First-principles data

formula & space group & case & functional & remark & result \\
\hline
MgZn2As2 & P-3m1, No. 164 & - & HSE06 with spin-orbit coupling where it matters, at 300 K & - & hole density-of-states effective mass (HSE06) 0.65 mₑ \\
rocksalt LaN & Fm-3m, No. 225 & - & HSE06 with spin-orbit coupling where it matters, at 300 K & - & hole density-of-states effective mass (HSE06) 1.30 mₑ \\
Li2ThAs2 & P-3m1, No. 164 & - & HSE06 with spin-orbit coupling where it matters, at 300 K & - & hole density-of-states effective mass (HSE06) 0.49 mₑ \\
Zn3FeSe4 & Pmm2, No. 25 & carriers: holes & HSE06 with spin-orbit coupling where it matters, at 300 K & without spin-orbit coupling & hole density-of-states effective mass (HSE06) 0.93 mₑ \\
WAs2Te2 & R3m, No. 160 & - & HSE06 with spin-orbit coupling where it matters, at 300 K & - & hole density-of-states effective mass (HSE06) 1.32 mₑ \\
Au2TeI6 & C2/c, No. 15 & - & HSE06 with spin-orbit coupling where it matters, at 300 K & - & hole density-of-states effective mass (HSE06) 2.54 mₑ \\
ZnSiAs2 & Pmc21, No. 26 & carriers: holes & HSE06 with spin-orbit coupling where it matters, at 300 K & - & hole density-of-states effective mass (HSE06) 0.43 mₑ \\
AgVO3 & Fmmm & - & HSE06 with spin-orbit coupling where it matters, at 300 K & - & hole density-of-states effective mass (HSE06) 1.86 mₑ \\
Sr4Sb2Se & Pbam, No. 55 & - & HSE06 with spin-orbit coupling where it matters, at 300 K & - & hole density-of-states effective mass (HSE06) 1.19 mₑ; m*_DOS,e (HSE06) 0.25 mₑ \\
CsRbKSb & F-43m, No. 216 & - & HSE06 with spin-orbit coupling where it matters, at 300 K & - & hole density-of-states effective mass (HSE06) 5.18 mₑ \\
MgGeAs2 & I-42d & - & HSE06 with spin-orbit coupling where it matters, at 300 K & - & hole density-of-states effective mass (HSE06) 0.31 mₑ \\
Y3AsN4 & R3m, No. 160 & - & HSE06 with spin-orbit coupling where it matters, at 300 K & - & hole density-of-states effective mass (HSE06) 0.59 mₑ \\
LiZnInAsP & Pmm2, No. 25 & - & HSE06 & - & hole density-of-states effective mass (HSE06) 0.40 mₑ; m*_DOS,e (HSE06) 0.09 mₑ; Nv*K* for holes (HSE06) 1.5; hole mass mh along the lowest-mass direction with the HSE06 hybrid functional 0.14 mₑ; HSE06-calculated hole mass mh along the highest-mass direction 1.83 mₑ; minimum same-k energy spacing between the topmost valence band and the next near the valence band maximum in HSE06 0.06 eV \\
tetragonal scheelite BiVO4 & I41/a, No. 88 & - & HSE06 with spin-orbit coupling where it matters, at 300 K & - & hole density-of-states effective mass (HSE06) 4.19 mₑ \\
LiRhO2 & Fd-3m & - & HSE06 with spin-orbit coupling where it matters, at 300 K & - & hole density-of-states effective mass (HSE06) 12.56 mₑ \\
KZn4As2P & P4/mmm, No. 123 & - & HSE06 & - & hole density-of-states effective mass (HSE06) 1.46 mₑ; m*_DOS,e (HSE06) 0.65 mₑ; Nv*K* for holes (HSE06) 2.9; hole mass mh along the lowest-mass direction with the HSE06 hybrid functional 0.48 mₑ; HSE06-calculated hole mass mh along the highest-mass direction 36.49 mₑ; minimum same-k energy spacing between the topmost valence band and the next near the valence band maximum in HSE06 0.06 eV \\
Be2(NH3)B2N2F4 & P3, No. 143 & carriers: holes & HSE06 with spin-orbit coupling where it matters, at 300 K & - & hole density-of-states effective mass (HSE06) 2.53 mₑ \\
NaLiCa4Sb2O2 & Pmm2, No. 25 & - & HSE06 with spin-orbit coupling where it matters, at 300 K & - & hole density-of-states effective mass (HSE06) 0.80 mₑ; m*_DOS,e (HSE06) 0.56 mₑ \\
NaCa2Lu2AsS4 & C2/m, No. 12 & carriers: holes & HSE06 with spin-orbit coupling where it matters, at 300 K & - & hole density-of-states effective mass (HSE06) 0.79 mₑ \\
Cd2Zn3InGa4As5S5 & Pmm2, No. 25 & - & HSE06 with spin-orbit coupling where it matters, at 300 K & - & hole density-of-states effective mass (HSE06) 0.54 mₑ \\
SrSnSe2 & R-3m, No. 166 & - & HSE06 & - & hole density-of-states effective mass (HSE06) 0.34 mₑ; m*_DOS,e (HSE06) 0.28 mₑ; Nv*K* for holes (HSE06) 0.9; hole mass mh along the lowest-mass direction with the HSE06 hybrid functional 0.33 mₑ; HSE06-calculated hole mass mh along the highest-mass direction 0.40 mₑ; minimum same-k energy spacing between the topmost valence band and the next near the valence band maximum in HSE06 1.24 eV \\
AlSiP & P3m1, No. 156 & - & HSE06 with spin-orbit coupling where it matters, at 300 K & - & hole density-of-states effective mass (HSE06) 0.91 mₑ \\
Ca7ZrN6 & Ibam, No. 72 & - & HSE06 with spin-orbit coupling where it matters, at 300 K & - & hole density-of-states effective mass (HSE06) 2.64 mₑ \\
InGeS3 & P-31m, No. 162 & - & HSE06 with spin-orbit coupling where it matters, at 300 K & - & hole density-of-states effective mass (HSE06) 4.01 mₑ \\
BeRe2O8 & P-3m1, No. 164 & - & HSE06 with spin-orbit coupling where it matters, at 300 K & - & hole density-of-states effective mass (HSE06) 5.02 mₑ \\
Tl2MgF4 & I4/mmm, No. 139 & - & HSE06 with spin-orbit coupling where it matters, at 300 K & - & hole density-of-states effective mass (HSE06) 6.29 mₑ \\